Computed values

Compound	Space group	System	Functional	Result
ordered Ba0.5Sr0.5CdBiH	P4mm	superlattice with a 1 + 1 repeat	DFT (PBEsol)	volume 24.0 Å³ per atom
Ga2SbAs	P3m1	2 + 2 superlattice	r2SCAN meta-GGA	density 5.409 g/cm³; mean distance to the nearest neighbour 2.523 Å; lattice constant a 4.165 Å; lattice constant c 13.74 Å; mean distance from As to its 4 nearest neighbours 2.510 Å; mean distance from Sb to its 4 nearest neighbours 2.611 Å